DFT results

Compound; Case; Method; Remark; Nearest surface Al distance from adsorbate Ru [Å]; Nearest surface Al distance from adsorbate C [Å]; Nearest surface Al distance from adsorbate O [Å]; Nearest surface Al distance from adsorbate Cl [Å]; max. Ru-C bond length (adsorbate) [Å]; max. C-O bond length (adsorbate) [Å]
RuCl2(CO)3 adsorbed on Ru(0001) precovered with 13.8 Al per nm²; 1.02 nm² cell; rev-vdW-DF2; "an adsorbed state may be short-lived; it may split as it lands"; 2.62; 2.07; 1.90; 2.26; 1.95; 1.28